Computed values

Task: estimate the MS-PBEl result for Li2MgZnAs2 in P-4m2, No. 115 (1 + 1 superlattice).
Answer: E_form -0.6 eV atom⁻¹

Task: estimate the HSE06+D3(BJ) result for ordered PtSe1.2Te0.8 in P3m1, No. 156.
Answer: E_form -0.5 eV atom⁻¹

Q: What does BEEF-vdW give for Pb3GeS4 in R-3m, No. 166?
A: The E_form is -0.5 eV atom⁻¹.

Q: What does WC give for KNa3Pt2H4 in P-4m2, No. 115?
A: The E_form is -0.3 eV atom⁻¹.